Simulation summary

Ir2In5 (P63/mmc) | r2SCAN meta-GGA | ρ 11.30 g/cc | E_hull (compound itself excluded from the hull) 62 meV atom⁻¹ | cohesive energy Ec 3.95 eV atom⁻¹ | total DOS at the Fermi energy 0.11 per eV per atom
Rb2GeSe3 (P-1) | r2SCAN meta-GGA | ρ 3.81 g/cc | cohesive energy Ec 3.19 eV atom⁻¹
Ba4 Bi1 Fe1 O8 (Cmmm, #65) | r2SCAN meta-GGA | ρ 6.81 g/cc | E_hull (compound itself excluded from the hull) -5 meV atom⁻¹ | cohesive energy Ec 5.04 eV atom⁻¹
In1 Mg1 Pt1 (Pnma, #62) | r2SCAN meta-GGA | ρ 9.63 g/cc | E_hull (compound itself excluded from the hull) 40 meV atom⁻¹ | cohesive energy Ec 3.92 eV atom⁻¹ | total DOS at the Fermi energy 0.32 per eV per atom
La1 O3 Tm1 (Pnma, #62) | r2SCAN meta-GGA | ρ 8.03 g/cc | E_hull (compound itself excluded from the hull) -4 meV atom⁻¹
Ba2 Hf1 O6 Ti1 (P4mm, #99) | r2SCAN meta-GGA | ρ 7.19 g/cc | E_hull (compound itself excluded from the hull) 2 meV atom⁻¹ | cohesive energy Ec 6.75 eV atom⁻¹
Ca1 N6 Ti4 (Cmcm, #63) | r2SCAN meta-GGA | ρ 4.49 g/cc | E_hull (compound itself excluded from the hull) -1 meV atom⁻¹ | cohesive energy Ec 6.19 eV atom⁻¹
Al1 Ni12 Pt3 (P4/mmm, #123) | r2SCAN meta-GGA | ρ 11.72 g/cc | E_hull (compound itself excluded from the hull) 39 meV atom⁻¹ | cohesive energy Ec 4.94 eV atom⁻¹ | total DOS at the Fermi energy 1.12 per eV per atom
As4 Ba1 Co4 La1 (P4/mmm, #123) | r2SCAN meta-GGA | ρ 7.24 g/cc | E_hull (compound itself excluded from the hull) 36 meV atom⁻¹ | cohesive energy Ec 4.32 eV atom⁻¹ | total DOS at the Fermi energy 0.55 per eV per atom
B1 N2 Zr4 (Cmcm, #63) | r2SCAN meta-GGA | ρ 6.72 g/cc | E_hull (compound itself excluded from the hull) 56 meV atom⁻¹ | cohesive energy Ec 6.84 eV atom⁻¹ | total DOS at the Fermi energy 0.31 per eV per atom
Cu2 Se2 Sn1 Te2 Zn1 (P1, #1), NM calculation | r2SCAN+rVV10 | ρ 5.93 g/cc | cohesive energy Ec 3.32 eV atom⁻¹
C3 N1 Ti8 (R-3m, #166) | r2SCAN meta-GGA | ρ 4.56 g/cc | E_hull (compound itself excluded from the hull) 14 meV atom⁻¹ | cohesive energy Ec 6.34 eV atom⁻¹ | total DOS at the Fermi energy 0.34 per eV per atom
N1 Si1 V3 (Cmcm, #63) | DFT (PBEsol) | ρ 5.84 g/cc | E_hull (compound itself excluded from the hull) 26 meV atom⁻¹ | total DOS at the Fermi energy 0.60 per eV per atom
pyrochlore Y₂Ge₂O₇ | r2SCAN meta-GGA | ρ 5.90 g/cc | E_hull (compound itself excluded from the hull) -54 meV atom⁻¹ | cohesive energy Ec 6.09 eV atom⁻¹
S2 Ta1 (P-6m2, #187) | rev-vdW-DF2 | ρ 7.06 g/cc | E_hull (compound itself excluded from the hull) -6 meV atom⁻¹ | total DOS at the Fermi energy 0.80 per eV per atom; vs observed: S2 Ta1 (2s, P63/mmc): density = 6.93 g/cm³ (x-ray)
Sc5 Se2 (C2/c, #15) | r2SCAN meta-GGA | ρ 4.12 g/cc | E_hull (compound itself excluded from the hull) 78 meV atom⁻¹ | cohesive energy Ec 4.57 eV atom⁻¹ | total DOS at the Fermi energy 0.94 per eV per atom